## PdPtSTe in Pmm2
LDA results
average band velocity magnitude at E_F: 3.136 10⁵ m/s

## trigonal AuInSSe in P3m1
r2SCAN+D3(BJ) results
average band velocity magnitude at E_F: 4.318 10⁵ m/s

## orthorhombic InGaNSb in Pmm2
PBEsol results
average band velocity magnitude at E_F: 7.723 10⁵ m/s

## L12 Cu₃Ag in Pm-3m, (001) in-plane biaxial strain of -2%
LDA results
remark: doubtful
average band velocity magnitude at E_F: 8.317 10⁵ m/s

## Se in C2/m, at 4.5 GPa
LDA results
average band velocity magnitude at E_F: 6.076 10⁵ m/s

## tetragonal AlCu in P4/nmm
PBE results
remark: doubtful
average band velocity magnitude at E_F: 9.132 10⁵ m/s

## tetragonal CuGaO₂ (copper(I) gallium oxide) in I4mm, at a pressure of 8 GPa
r2SCAN+D3(BJ) results
average band velocity magnitude at E_F: 4.726 10⁵ m/s

## AuTlAsCl in P3m1, at 4 GPa
r²SCAN results
remark: doubtful
average band velocity magnitude at E_F: 2.935 10⁵ m/s

## cubic Li₂InSn in Fm-3m, at a pressure of 8 GPa
LDA results
remark: doubtful
average band velocity magnitude at E_F: 11.93 10⁵ m/s

## hexagonal HgTe (mercuric telluride) in P6₃/mmc
PBEsol results
average band velocity magnitude at E_F: 3.594 10⁵ m/s
structural energy difference relative to the P3221 form: 105.6 meV per atom

## trigonal AlBNSb in P3m1
rev-vdW-DF2 results
remark: doubtful
average band velocity magnitude at E_F: 9.041 10⁵ m/s

## rhombohedral FeMnSSe in R3m
PBEsol results
average band velocity magnitude at E_F: 3.066 10⁵ m/s
maximum site-projected spin moment: 3.333 μ_B

## Ni2NBr in P3m1
PW91 results
remark: doubtful
average band velocity magnitude at E_F: 2.096 10⁵ m/s

## B2 AuMg in Pm-3m
MS2 results
remark: doubtful
average band velocity magnitude at E_F: 13.48 10⁵ m/s

## B2 CaPd
r²SCAN results
remark: doubtful
average band velocity magnitude at E_F: 7.158 10⁵ m/s

## rocksalt zirconium mononitride
r2SCAN+rVV10 results
remark: doubtful
average band velocity magnitude at E_F: 10.33 10⁵ m/s

## cubic NiS (nickel monosulfide) in Fm-3m, (001) in-plane biaxial strain of -1%
PBEsol results
average band velocity magnitude at E_F: 7.105 10⁵ m/s
strain energy per atom: 2.928 meV per atom
mean in-plane stress (negative in compression): -3.628 GPa

## trigonal HfRuN₂ in P3m1, constrained to the HfNbN₂ lattice
LDA results
average band velocity magnitude at E_F: 2.335 10⁵ m/s

## orthorhombic FeCoPtNi in Pmmm, uniaxial strain ∥ [010]: -1%
LDA results
remark: doubtful
average band velocity magnitude at E_F: 3.320 10⁵ m/s

## CsCl-type LiAg in Pm-3m
PBE results
remark: doubtful
average band velocity magnitude at E_F: 9.016 10⁵ m/s

## rhombohedral Fe₂PBr in R-3m, at a pressure of 3 GPa
PBE results
average band velocity magnitude at E_F: 1.372 10⁵ m/s
maximum site-projected spin moment: 1.125 μ_B

## alpha-zirconium, (10-10) in-plane biaxial strain of -3%
r²SCAN results
remark: doubtful
average band velocity magnitude at E_F: 3.295 10⁵ m/s

## ZrTiGe2 in R-3m, +1.6% uniaxial strain along [0001], other dimensions held
PBE results
remark: doubtful
average band velocity magnitude at E_F: 3.690 10⁵ m/s

## L12 LuAl3 in Pm-3m, +1% biaxial strain in the (001) plane
PBEsol results
remark: doubtful
average band velocity magnitude at E_F: 6.926 10⁵ m/s

## Ga in C2/c
PBEsol results
remark: doubtful
average band velocity magnitude at E_F: 14.35 10⁵ m/s

## trigonal AgCuAl in P3m1, [1-100], [11-20] shear strain component = +4.5%
PBEsol results
average band velocity magnitude at E_F: 9.279 10⁵ m/s
strain energy per atom: 3.831 meV per atom
shearing stress: 1.828 GPa

## L12 Pt₃Ni in Pm-3m
LDA results
remark: doubtful
average band velocity magnitude at E_F: 2.877 10⁵ m/s

## B2 CuPd in Pm-3m, under biaxial strain of +2% in the (001) plane, other dimensions fixed
revPBE results
average band velocity magnitude at E_F: 3.682 10⁵ m/s
strain energy per atom: 7.574 meV per atom

## TiS in P-6m2
r²SCAN results
average band velocity magnitude at E_F: 2.407 10⁵ m/s

## PbSiCSn in Pmm2, on the lattice of GeSiCSn
PBEsol results
remark: doubtful
average band velocity magnitude at E_F: 8.586 10⁵ m/s

## L11 CuNi
LDA results
average band velocity magnitude at E_F: 3.687 10⁵ m/s

## trigonal TaNbC in P3m1, under biaxial strain of +3% in the (11-20) plane, other dimensions fixed
PBE results
remark: doubtful
average band velocity magnitude at E_F: 2.673 10⁵ m/s